First-principles data

With PBE0-D3(BJ)//ωB97X-D3(BJ), we obtain for the reaction MnO(OH)(g) + e⁻ → Mn(OH)⁺(g) + O⁻(g) + e⁻ (remark: not checked against measurements) a thermochemical threshold energy at 0 K of 10.19 eV.

Calculations on pristine AlN(10-10) after adsorption of 1.1 HF/nm² (0.93 nm² surface cell) with r²SCAN+rVV10 yield a mean Bader charge before the modification (surface N bonded to 1 H of the added atoms) of -2.42 e, a mean Bader charge after the modification (surface N bonded to 1 H of the added atoms) of -2.04 e, a mean length of the intact back bonds to Al before the modification (surface N bonded to 1 H of the added atoms) of 1.804 Å and a mean length of the intact back bonds to Al after the modification (surface N bonded to 1 H of the added atoms) of 1.891 Å.

With RPBE ΔSCF on r²SCAN+rVV10 geometries, we obtain for a C atom (in C10H10Co2O4; bonded to C and 2 Co, and to 3 Rh of the surface) of reacted dicobalt hexacarbonyl tert-butylacetylene (split into C10H10Co2O4 (on Rh) and 2 × CO (on Rh)) on clean Rh(111) surface (θ = 1.01 nm⁻²) (remark: its lab check passed, but had no case like this; other products may be lower) a core-level C 1s binding energy (from the Fermi level, calibrated to one measured line) of 284.08 eV.

With scalar-relativistic CCSD(T), we obtain for a single gas-phase pair of neutral Li and Zr atoms (lowest state found, E(AB) − E(A) − E(B)) (remark: not checked against measurements) an interaction energy (1.4 Å apart) of 5.855 eV, an interaction energy (1.5 Å apart) of 4.031 eV, an interaction energy (1.6 Å apart) of 2.867 eV, an interaction energy (1.8 Å apart) of 1.504 eV, an interaction energy (2 Å apart) of 0.490 eV and an interaction energy (2.2 Å apart) of -0.137 eV.

Calculations on the gas-phase dissociative electron attachment e⁻ + ZrMeCl3 → ZrCl3 + CH3⁻ with ωB97M-V//ωB97X-D3(BJ) (remark: not checked against measurements) yield a thermochemical threshold energy at 0 K of 2.95 eV.

With PBEsol ΔSCF on r²SCAN+rVV10 geometries, we obtain for an N atom (in C2H6N; bonded to 2 C, and to Si of the surface) of reacted Ta(NMe2)5 (split into C8H24N4Ta (on Co and Si) and C2H6N (on Si)) on CoSi2(111) (bare, Si-Co-Si termination) (θ = 0.91 nm⁻²) (remark: its lab check passed, but had no case like this; other products may be lower) a core-level N 1s binding energy (from the Fermi level, calibrated to one measured line) of 398.20 eV.

With scalar-relativistic ωB97M-V, we obtain for an isolated pair of neutral Cl and Au atoms (lowest electronic state found, relative to the separate atoms) (remark: not checked against measurements) an interaction energy (0.3 Å apart) of 7823.0 eV, an interaction energy (0.35 Å apart) of 5262.3 eV, an interaction energy (0.4 Å apart) of 3650.8 eV, an interaction energy (0.45 Å apart) of 2585.1 eV, an interaction energy (0.5 Å apart) of 1872.6 eV and an interaction energy (0.6 Å apart) of 1050.2 eV.

With HSE06 on r²SCAN+rVV10 geometries, we obtain for TiO2 in the α-PbO2 structure with 1 Ti replaced by Ba and 1 oxygen vacancy in a cell of 16 formula units (most stable configuration found, fully relaxed cell, P1 symmetry) (remark: not checked against measurements; the α-PbO2-type cell is partly reconstructed; the α-PbO2-type cell's phonons weren't tested) a calculated band gap of 4.09 eV.

Calculations on an O vacancy near the interface of amorphous Al2O3 on amorphous InGa3Zn2O8 (1.7 Å into the amorphous InGa3Zn2O8 from interface 2, total charge +1, reaction: H in the O vacancy → the vacancy + H on a nearby anion) with r²SCAN (remark: one path at one site in one model; an end point may not be fully relaxed; not checked against measurements) yield a forward barrier of 1.69 eV.

With ωB97X-D3(BJ), we obtain for gaseous SnFI (name: fluoroiodotin) a harmonic wavenumber (mode 1 of 3 in ascending order) of 134 cm-1, a harmonic wavenumber (mode 2 of 3 in ascending order) of 223 cm-1 and a harmonic wavenumber (mode 3 of 3 in ascending order) of 593 cm-1.

Calculations on the reaction chd* → cyclo[CH2CHCHCHCHCH]* + H* on Ru(0001) precovered with 1.9 (EtCp) per nm² (1.59 nm² cell, chd: 1,3-cyclohexadiene) with RPBE//rev-vdW-DF2 (remark: the clean surface's cell may differ in width) yield an energy of the transition state less that on the clean surface, both relative to the gas of 1.05 eV.

Calculations on gaseous AlH2(OSiMe3) (name: dihydrido(trimethylsiloxo)aluminium) with PBE0-D3(BJ)//ωB97X-D3(BJ) (remark: not checked against measurements) yield a vertical ionization energy of 9.59 eV, an adiabatic ionization energy of 8.97 eV, an adiabatic electron affinity of 0.33 eV and an anion vertical detachment energy of 1.24 eV.